SrGeF [R-3m, rhombohedral] by r2SCAN => volume 20.8 Å^3/atom
Zr<sub>2</sub>Ni<sub>3</sub> intermetallic [Cmce, orthorhombic] by r2SCAN => volume 15.2 Å^3/atom
C<sub>10</sub>H<sub>14</sub>O<sub>4</sub>Pd [P2<sub>1</sub>/c, monoclinic] by r2SCAN+rVV10 => energy separation between the two highest valence bands 0.00 eV
Pr8CoGa3 [P63mc] by r2SCAN => average partial charge on praseodymium by Bader partitioning 0.94 e, average partial charge on cobalt by Bader partitioning -1.98 e, average partial charge on gallium by Bader partitioning -1.86 e
Mg6IrAu5 [Cmmm] by r2SCAN => spectral width of the hyperbolic regime 0.00 eV, average interband ε₂ between 800 and 2500 nm 43
PdAgZn<sub>6</sub> intermetallic [P-6m2, hexagonal] by r2SCAN => plasma energy 8.27 eV, Fermi-surface rms average of v<sub>F</sub> 12.0 ×10⁵ m/s, resistivity–mean free path product (ρλ) 8.91 ×10⁻¹⁶ Ω m², lowest Drude plasma frequency 8.06 eV, maximum Drude plasma frequency 8.69 eV, electrical resistivity times electron mean free path (ρ·λ) for transport along the best axis 8.20 ×10⁻¹⁶ Ω m²
Sn<sub>4</sub>GeTe<sub>4</sub>Se [R3m, rhombohedral] by r2SCAN+rVV10 shifted to the HSE06 gap => theoretical absorption onset relative to the band gap 0.19 eV, threshold energy for direct absorption of 10 per micrometer 0.89 eV, direct-transition absorption coefficient α(589 nm) 120 per μm, theoretical maximum power conversion efficiency of a 0.5 μm thick solar cell from direct absorption 6.8 %
C<sub>19</sub>H<sub>24</sub>Cl<sub>2</sub>N<sub>2</sub>O<sub>9</sub> [P1, triclinic] by r2SCAN+rVV10 => per-atom electron population of the occupied C(2p) states 2.9, VBM-referenced center of mass of the occupied C 2p partial DOS -4.40 eV, per-atom electron population of the occupied H(1s) states 0.7, VBM-referenced center of mass of the occupied H 1s partial DOS -5.19 eV, per-atom electron population of the occupied O(2p) states 4.7, VBM-referenced center of mass of the occupied O 2p partial DOS -3.17 eV